First-principles data

Calculations on Sb(N₃)₃ (R-3) with HSE06 yield a calculated direct band gap of 3.64 eV and a calculated E_g (with SOC) of 3.42 eV.
Calculations on BaMg16Zn15Te32 (F222) with HSEsol yield a calculated direct band gap of 2.50 eV.